Computed values

When LuScTi<sub>2</sub>O<sub>7</sub> (space group C2) is calculated with AM05, the energy of mixing from Lu2Ti2O7 and Sc2Ti2O7 in the C2/m structure is 2.501 meV/atom.